First-principles data

CuAgYMg in F-43m, no. 216 / OFR2 / density of states within about 0.4 eV of the Fermi energy: 0.650 states/eV per atom
Mg2VO4 in Fd-3m / vdW-DF2 / density of states within about 0.4 eV of the Fermi energy: 0.366 states/eV per atom / spin polarization near the Fermi level: 99.99 % / maximum atom-resolved spin moment: 0.956 μ_B
Ru4WTi5 in P4/mmm, no. 123, neutral Ti-on-W antisite, calculated in a cell of 40 atoms / optPBE-vdW / density of states within about 0.4 eV of the Fermi energy: 0.539 states/eV per atom
AlInCo2Ir2Hf2 in P-4m2, no. 115 / BEEF-vdW / density of states within about 0.4 eV of the Fermi energy: 0.389 states/eV per atom / spin polarization near the Fermi level: 47.36 % / maximum atom-resolved spin moment: 1.016 μ_B
MgNi2O4 in C2/m / HSE06 / density of states within about 0.4 eV of the Fermi energy: 0.001 states/eV per atom / maximum atom-resolved spin moment: 0.914 μ_B
Ti2GaN in P63/mmc, Pb substituting for Ti, 6.25% Pb / OFR2 / density of states within about 0.4 eV of the Fermi energy: 0.451 states/eV per atom
Al4AgNiSr2 in Pm, no. 6 / vdW-DF2 / density of states within about 0.4 eV of the Fermi energy: 0.468 states/eV per atom
Ni9Ge2As in P4/mmm, no. 123, Si atom occupying a Ge lattice site, substituted fraction x = 1/8 / r²SCAN (remark: doubtful: the average over energy may be far from the value at the Fermi level itself, and can even change the other way) / density of states within about 0.4 eV of the Fermi energy: 0.641 states/eV per atom
NiMoAs in P-62m, no. 189, Pb atom occupying an As lattice site (3-fold site), substituted fraction x = 1/9 / HSE06 / density of states within about 0.4 eV of the Fermi energy: 0.486 states/eV per atom
bcc Fe / r2SCAN+SOC / density of states within about 0.4 eV of the Fermi energy: 0.788 states/eV per atom / maximum atom-resolved spin moment: 2.735 μ_B / magnitude of the largest atomic orbital magnetic moment: 0.038 μ_B; vs observed: ordered moment = 2.18 μB (for Fe, spin moment, 3d plus 4s, neutron diffraction)
Sc3YSb4 in Cmmm, no. 65, Ca atom occupying a Sc lattice site (site 1 of 2), substituted fraction x = 1/12 / N12 / density of states within about 0.4 eV of the Fermi energy: 0.245 states/eV per atom
TiCrAs in P-62m, neutral Cr-on-As antisite (next to 3 Cr and 6 Ti), 27-atom cell / HSE12 / density of states within about 0.4 eV of the Fermi energy: 0.207 states/eV per atom
4Hb-TaS2 / r2SCAN+D3(BJ) / density of states within about 0.4 eV of the Fermi energy: 0.524 states/eV per atom
NiIr3 in Pmmm, no. 47, neutral Ni vacancy, calculated in a cell of 32 atoms / r2SCAN+SOC / density of states within about 0.4 eV of the Fermi energy: 1.090 states/eV per atom
BaPd2Al3 in Cmcm, Au substituting for Pd, 1 in 8 / LAK / density of states within about 0.4 eV of the Fermi energy: 0.393 states/eV per atom
ScNi2 in Fd-3m / revTPSS (remark: doubtful: the average over energy may be far from the value at the Fermi level itself, and can even change the other way) / density of states within about 0.4 eV of the Fermi energy: 0.811 states/eV per atom